DFT results

(O$_2$)_i in amorphous In–Ga–Zn–O (In:Ga:Zn = 3:1:1) | HISS (remark: a learned potential made the glass; not checked against measurements, and a related check on crystals missed) | standard deviation over sites beside voids of the effective correlation energy U 0.45 eV